Calculated properties

- fluorite-type PtGa2 (Fm-3m): DFT-PBEsol electronic DOS in a window of about ±0.2 eV centered on the Fermi energy 0.378 states/eV per atom, mean carrier speed at the Fermi energy 10.62 10⁵ m/s, direction-averaged Drude plasma frequency 8.244 eV, (ρλ)_avg over directions 8.107 10⁻¹⁶ Ω m²
- ordered Ga0.5Al0.5N (No. 160), +1.6% isotropic strain within the (0001) plane: DFT-PBEsol theoretical minimum direct band gap 2.481 eV